DFT results

[DFT-PBEsol] RbKSb₂O₆ (P4/mmm): E_form = -1.57 eV per atom
[PBE0@PBE] Zn₂Cd₄SeTe₅ (Pmm2), +0.8% biaxial strain in the (010) plane: calculated band gap = 2.03 eV